When a neutral Si monovacancy (VSi) (site 1 of 3) in Ge3Si3C2 (P3m1) (32-atom supercell, elemental reference states) is calculated with PBE, the E_form is 2.08 eV.
We ran MACE-MPA-0 (machine-learned potential) on PbCdTe2 (R-3m) (remark: without LO-TO splitting) and found that its highest optical phonon frequency at Γ is 104 cm⁻¹.
When Zr2HfGeO8 (I-4) is calculated with HSE06@PBE, the calculated E_g is 6.25 eV.
We ran r2SCAN on the (100) surface of Ga5P2As3 (Imm2) (3.9 Å film) and found that its mean nearest-neighbour (NN) spacing is 2.332 Å, its film thickness (nucleus to nucleus) is 2.580 Å and its minimum atomic pair distance r_min is 2.280 Å.